{"compound": "Ba3LaO4", "space_group": "C2/m, No. 12", "method": "r²SCAN", "lattice constant a [Å]": 12.76, "lattice parameter b [Å]": 3.808, "lattice parameter c [Å]": 6.682}
{"compound": "CaBiSbO6", "space_group": "P312, No. 149", "method": "evGW0@r2SCAN", "calculated VBM–CBM gap [eV]": 4.03}
{"compound": "A15 V3Co", "system": "Al substituting for vanadium, site fraction 1/24", "method": "BEEF-vdW", "energy of substitution [eV]": -0.22}
{"compound": "ruthenium monosulfide", "space_group": "P4/nmm, No. 129", "system": "2D sheet, number of layers: 4", "method": "r2SCAN+D3(BJ)", "density of states within about 0.2 eV of the Fermi energy [states/eV per atom]": 0.286}